PET-OMat-S (machine-learned potential) predicts that HK3S (Pm-3m, #221) (remark: without LO-TO splitting) has a highest optical phonon frequency at Γ of 788 1/cm.